Task: estimate the r²SCAN result for an O atom (bonded to 2 In and 1 Ga; 3.32 Å from the defect) at an O vacancy (charge 0; the missing O was bonded to 3 In and 1 Zn; nearest metals In at 2.0 Å, In at 2.1 Å, Zn at 2.5 Å, In at 2.7 Å and Zn at 2.9 Å) in amorphous In-Ga-Zn oxide (In:Ga:Zn = 3:1:1) (remark: not checked against measurements; a learned potential made the glass; it may ionize in a larger cell; with the core hole its sign may differ).
Answer: O 1s binding energy shift without final-state effects, relative to the O average in the defect-free film -0.09 eV and defect-induced initial-state shift in the O 1s binding energy of the same atom -0.06 eV